DFT results

Within DFT-r2SCAN, triclinic HfZr3Si8 (space group P-1, #2) is found to have an enthalpy of formation of -0.64 eV atom⁻¹.